First-principles data

WC run on CdCoO6Zn4 in R3 (remark: doubtful) finished: density of states within about 0.4 eV of the Fermi energy = 0.161 states/eV per atom, spin polarization ratio near the Fermi energy = -82.68 %
MS2 run on CdPbTe2 in R-3m finished: density of states within about 0.4 eV of the Fermi energy = 0.135 states/eV per atom
LDA run on Br4P4V5 in Cm, +2% biaxial strain in the (001) plane finished: density of states within about 0.4 eV of the Fermi energy = 0.545 states/eV per atom, strain energy Es = 5.191 meV/atom, average in-plane stress (tensile positive) = 2.370 GPa
LDA run on TiTaSi4 in Pmma finished: density of states within about 0.4 eV of the Fermi energy = 0.365 states/eV per atom
TPSS run on CN2Ti3 in C2/m, C2/m order finished: density of states within about 0.4 eV of the Fermi energy = 0.337 states/eV per atom
LDA run on PbSi5C3Ge3 in P3m1 finished: density of states within about 0.4 eV of the Fermi energy = 0.159 states/eV per atom
PBE+D3(BJ) run on Mo2S5Se3Ta2 in Pm (remark: doubtful) finished: density of states within about 0.4 eV of the Fermi energy = 0.459 states/eV per atom
PW91 run on TaSiC2 in P3m1 finished: density of states within about 0.4 eV of the Fermi energy = 0.312 states/eV per atom
rev-vdW-DF2 run on C3N3NbTi5 in Cm, -2.4% uniaxial strain along [100] finished: density of states within about 0.4 eV of the Fermi energy = 0.338 states/eV per atom
PBE run on CoNiSi in Pnma (remark: doubtful: the average over energy may be far from the value at the Fermi level itself, and can even change the other way) finished: density of states within about 0.4 eV of the Fermi energy = 0.745 states/eV per atom
SCAN run on C2GeSi3 in P3m1, at 6 GPa finished: density of states within about 0.4 eV of the Fermi energy = 0.169 states/eV per atom
LDA run on Fe2PtRu in P4/mmm, +1% biaxial strain in the (001) plane finished: density of states within about 0.4 eV of the Fermi energy = 1.101 states/eV per atom, highest spin magnetic moment among all atomic sites = 2.475 Bohr magnetons